| crystal | symmetry | system | method | remark | result | experimental value |
|---|---|---|---|---|---|---|
| Al2Pt4TiY | #187 | lattice fixed to that of YScPt4Al2 | r2SCAN | - | resistivity at 300 K 33.3 μΩ cm | - |
| GaInPSb | #25 | - | CHGNet 0.3.0 (machine-learned potential) | doubtful: it relaxed to a cell whose proportions differ from the given one's by over 8%; without LO-TO splitting | top optical phonon 236 cm⁻¹ | - |
| NiNbTa | #46 | - | PBEsol | - | longitudinal speed of sound in a polycrystal 5.170 km/s; transverse speed of sound in a polycrystal 2.517 km/s; elastic Debye temperature 339.6 K | - |
| CdRu2V | #225 | at 10 gigapascals | r2SCAN | - | lattice constant a 6.085 Å; density 10.77 g/cm³; mean distance to the nearest neighbour 2.635 Å; mean distance from the Cd site to its 8 nearest neighbours 2.635 Å | - |
| AgBaSeF | #129 | +3% [100] uniaxial strain, lateral dimensions fixed | PET-OMAD-S+D3(BJ) (machine-learned potential) | - | energy relative to the unstrained cell 5.916 meV/atom; uniaxial stress, positive in tension 2.977 GPa | - |
| Co2NbTaSi2 | #115 | - | LDA | - | volume 14.2 Å³ per atom | - |
| InCuMgS3 | #8 | - | PBEsol | - | energy of formation -0.80 eV per atom | - |
| Ca2SiF8 | #12 | - | r2SCAN | - | lowest optical phonon at the zone centre (negative if imaginary) 99.95 cm⁻¹; mean electronic relative permittivity 2.078; long-wavelength refractive index (mean over directions) 1.442 | - |
| Bi2Sr3Se6 | #166 | uniaxial strain ε = -1% along [1-100] | r²SCAN+D3(BJ) | - | energy relative to the unstrained cell 0.577 meV/atom; uniaxial stress, positive in tension -0.619 GPa | - |
| Al3RhRu2 | #65 | - | r2SCAN | - | lowest optical phonon at the zone centre (negative if imaginary) 132.4 cm⁻¹ | - |
| stannite Cu2HgSnSe4 | I-42m | +1.5% uniaxial strain along [110] | HISS | - | calculated smallest direct gap 0.765 eV; energy relative to the unstrained cell 1.337 meV/atom; uniaxial stress, positive in tension 1.124 GPa | unstrained Cu2HgSnSe4 (stannite, I-42m): band gap = 0.17 eV (300 K, direct) |
| Ac2NOBr | #156 | - | r2SCAN | - | highest zone-centre vibration of the computed cell 502.2 cm⁻¹ | - |
| Sn2VS3Se3 | #146 | - | r²SCAN+D3(BJ)-ATM+SOC | - | density of states within about 0.2 eV of the Fermi level 0.282 states/eV per atom | - |
| Pd2Cr3 | #69 | - | rMS-RPBEl | - | volume 12.8 Å³ per atom | - |
| ordered Mg0.5Zn0.5Se | #26 | - | LDA | - | mean electron mass 0.13 electron masses | - |
| InAl2PAs2 | Imm2 | at 1 GPa | PBEsol | - | volume 23.3 Å³ per atom | - |